Calculated properties

SnMn (space group #198); PBEsol+DMFT; largest lasting magnetic moment of any d shell in the paramagnetic regime 3.323 μB; maximum instantaneous local moment of a d shell 3.508 μB
VNa$_3$S$_2$Se$_2$ (space group #35); DFT-LDA (remark: doubtful: it includes the strain energy of another functional's geometry); heat of formation -0.89 eV atom⁻¹